| Compound | Symmetry | Method | Long-wavelength refractive index | Optical dielectric constant | Real part of the complex refractive index at 589 nm | Optical anisotropy Δn in the long-wavelength limit | Birefringence value (Δn) at λ = 589 nm | Lowest photon energy with direct absorption coefficient α_dir ≥ 1 μm⁻¹ [eV] |
|---|---|---|---|---|---|---|---|---|
| monoclinic InLa2NiO6 | P2_1/c | r²SCAN+U shifted to the HSE06 gap | 2.32 | 5.37 | 2.64 | 0.266 | 0.456 | 2.20 |